Simulation summary

Task: estimate the DFT-PBEsol result for rhombohedral HfO₄V [#166].
Answer: V/N 9.6 Å^3/atom